DFT results

orthorhombic MoRu3Al2 (Cmmm, no. 65); r2SCAN; volume per atom 13.8 Å3/atom
LaHfP2 (R-3m); MS2; volume per atom 21.7 Å3/atom
tetragonal SrMgAuSi2 (I-4m2, no. 119); PET-OMat-S (machine-learned potential); volume per atom 20.7 Å3/atom
tetragonal NaBaSF (P4/nmm, no. 129); N12; volume per atom 22.0 Å3/atom